formula & symmetry & functional & CIELAB lightness L* & a* & b* & C* \\
\hline
orthorhombic VFe$_{4}$Rh & Cmmm & DFT-r2SCAN & 79 & 2 & -4 & 5 \\
tetragonal Zr$_{8}$Rh & I4/mmm & DFT-r2SCAN & 79 & 5 & 2 & 5 \\